DFT results

r2SCAN run on Hg(OH)F (P212121) finished: magnetic moment = 0.00 μ_B/atom
time-dependent r2SCAN run on La₂CoIrO₆ (P2₁/c) finished: main EELS peak energy (TDDFT) = 31.2 eV
r2SCAN run on (1 0 0)-oriented Nd₂RhAg surface (P2₁/m) finished: surface formation energy = 0.83 J/m^2
r2SCAN+U run on MnGa2O4 (Fd-3m) finished: phonon mean free path at 50% cumulative lattice thermal conductivity at room temperature (BTE, r2SCAN+U) = 109.6 nm, Γ_4ph/Γ_total of heat-carrying phonons at room temperature (r2SCAN+U, BTE) = 3.7 %